First-principles data

Q: What does r2SCAN+rVV10 give for the reaction C4H4N* + H2 → pyrrole + H* at a full inhibitor layer of pyrrole (bound by pyrrole + OH* → C4H4N* + H2O; 2.7 per nm²) on non-crystalline Al₂O₃ with 7.2 surface OH groups per square nanometer (surface cell area 1.11 nm²) (remark: one patch of a glass that a learned potential made; the slab has a lower form)?
A: The H–Al bond length of the newly formed bond in the product is 1.71 Å.